First-principles data

H at the (21-31) twin boundary in hcp Ru (one solute atom per 0.93 nm²) was studied in DFT-r2SCAN (remark: not checked against measurements; the host has moments that may be an artifact), where its free-surface segregation energy from an interstitial site in bulk Ru (negative if bound) (solute left where the cleavage finds it) equals -0.95 eV.

H at the Ru(0001)/Ta-terminated WC-type TaN(0001) coincidence interface (one solute per 1.01 nm² of interface, lattice-matched at 16:13 surface cells with a 13.9° twist, mismatch strain of 2.2% and 2.2% taken up by TaN) was studied in DFT-r2SCAN (remark: not checked against measurements; an idealized interface, with no sites tried inside the TaN; the host has moments that may be an artifact; the conductor would break within itself first), where its free-surface segregation energy from an interstitial site in bulk Ru (negative if bound) (solute on the Ru fracture surface) equals -0.97 eV.

Within DFT-r2SCAN, interfacial N in the Ru(0001)/Ti-TiN(111) coincidence interface (Ti-terminated TiN) (one solute per 1.01 nm² of interface, lattice-matched at 16:13 surface cells with a 13.9° twist, mismatch strain of 0.3% and 0.3% taken up by TiN) (remark: not checked against measurements; an idealized interface, with no sites tried inside the TiN; the conductor would break within itself first) is found to have a free-surface segregation energy from an interstitial site in bulk Ru (negative if bound) (solute on the Ru fracture surface) of -3.13 eV.